Calculated properties

crystal; symmetry; case; theory; remark; calculated smallest direct gap [eV]
CuIn2PSe2; I-4m2; (100) surface, 10.3 Å film; MS0; doubtful: the gap is so narrow that the bands may be crossed or inverted; 0.108
ZnHfN2; I-42d; (110) surface, 5.0 Å film; hybrid DFT (HSE06); -; 2.221